Formula; Space group; Case; Method; Remark; Formation energy [eV per atom]; expt.
lutetium oxyfluoride (LuOF); R-3m, #166; -; DFT-LDA; -; -4.12; -
InGaAlAsSb2; C222, #21; -; DFT-LDA; doubtful: it includes the strain energy of another functional's geometry; 0.03; -
ilmenite-type LiNbO3; R-3; -; GGA-PBEsol; -; -2.65; LiNbO3 (hexagonal, R3c): formation enthalpy -2.8299 eV/atom (298 K)
PbSn3O4; Pmm2, #25; ultrathin sheet, 1 layer thick; DFT-LDA; -; -1.25; -
Ni3Ga4; C2/m, #12; -; GGA-PBEsol; -; -0.31; -
KSrCl3; P4/mbm, #127; -; PBE+D3(BJ)+SOC; doubtful: it includes the strain energy of another functional's geometry; -2.53; -
BiSbSe3; R3m, #160; ultrathin sheet, 1 layer thick; revPBE+D3(BJ); doubtful: it includes the strain energy of another functional's geometry; -0.23; -
Li3InGa; R3m; -; SCAN; doubtful: it includes the strain energy of another functional's geometry; -0.39; -
Zn3CdSe4O12; P-1, #2; -; r²SCAN; doubtful: it includes the strain energy of another functional's geometry; -1.17; -
H2Zn4AsPO10; P1, #1; -; r²SCAN; doubtful: it includes the strain energy of another functional's geometry; -1.70; -
AuCuSn2; P-3m1, #164; -; GGA-PBEsol; -; -0.16; -
PtSSe; P21/m, #11; -; PBE+D3(BJ); -; -0.41; -
Hf2S2TeSe; P-1; -; PBE+D3(BJ); doubtful: it relaxed to a cell whose proportions differ from the given one's by over 8%; -1.38; -
InGaO3; R3; -; GGA-PBEsol; -; -1.71; -
Co2Ni2AsP3; Pmm2, #25; -; GGA-PBEsol; -; -0.47; -
SrC2N2S2; C2/c, #15; -; SCAN; doubtful: it includes the strain energy of another functional's geometry; -0.62; -